{"formula": "Lu1 O3 Y1", "sg": "P2₁/m", "case": "cell parameters taken from LaYO₃", "xc": "r²SCAN", "lowest q = 0 optical phonon frequency ν_opt (minus sign if imaginary) [cm^-1]": -55.32, "one-third of the trace of the high-frequency dielectric tensor": 3.285, "static refractive index n(0) averaged over directions": 1.812}
{"formula": "Al1 Hf1 Ir1 Mg1", "sg": "F4̄3m", "xc": "OFR2", "harmonic average of the effective mass of holes over crystal directions [m₀]": 0.631}